First-principles data

HSE06 gives the Pd_Si–H_i complex in Si (charge 0, spin 1/2, about C1 symmetry, nucleus: Si with 4 Si at 2.35 to 2.37 Å, 5.89 Å from the atom with the most spin) a spin density integrated over the atom's Voronoi cell of 0.027 electrons, an atomic s spin population ρs (PAW sphere) of 0.002 electrons, a local p-channel spin population (PAW-sphere projection) of 0.010 electrons and an atomic d spin population ρd (PAW sphere) of 0.001 electrons. DD-PBE0 on HSE06 geometries predicts that the Va_O–Va_Si complex in HfSiO4 (space group I4_1/amd) (charge -1, spin 1/2, about C1 symmetry, nucleus: Hf with 8 O at 2.05 to 2.27 Å, 2.05 Å from the atom with the most spin) (remark: this charge is never the stable one) has a spin density integrated over the atom's Voronoi cell of -0.004 electrons. HSE06 gives F_C in 4H-SiC (space group P6_3mc) (4H polytype, charge +2, spin 1/2, on the quasi-cubic site of C, about Cs symmetry, nucleus: Si with 3 C at 1.82 to 1.84 Å, with the most spin, mean of 2 alike) (remark: this charge is never the stable one) a spin density integrated over the atom's Voronoi cell of 0.227 electrons, an atomic s spin population ρs (PAW sphere) of 0.013 electrons, a local p-channel spin population (PAW-sphere projection) of 0.094 electrons and an atomic d spin population ρd (PAW sphere) of 0.002 electrons. HSE06 predicts that Hf on Si's site next to a vacancy of O in α-quartz SiO2 (space group P3221) (charge -1, spin 1/2, about C1 symmetry, nucleus: Hf with 3 O at 1.96 to 1.97 Å and 1 Si at 2.62 Å, part of the defect and with the most spin) (remark: a lower, rearranged state exists) has a spin density integrated over the atom's Voronoi cell of 0.540 electrons, an atomic s spin population ρs (PAW sphere) of 0.004 electrons, a local p-channel spin population (PAW-sphere projection) of 0.012 electrons and an atomic d spin population ρd (PAW sphere) of 0.359 electrons. DD-PBE0 on HSE06 geometries predicts that Si_i in β-Si3N4 (space group P6_3/m) (charge -1, spin 1/2, about Cs symmetry, nucleus: Si with 4 N at 1.72 to 1.80 Å, 2.84 Å from the atom with the most spin, mean of 2 alike) has a spin density integrated over the atom's Voronoi cell of 0.018 electrons. DD-PBE0 on HSE06 geometries gives the Sn_Hf–Va_O complex in monoclinic HfO2 (charge +1, spin 1/2, on the O site with 3 Hf at a mean 2.08 Å, about C1 symmetry, nucleus: Sn with 6 O at 2.07 to 2.33 Å, part of the defect and with the most spin) (remark: this charge is never the stable one) a spin density integrated over the atom's Voronoi cell of 0.403 electrons.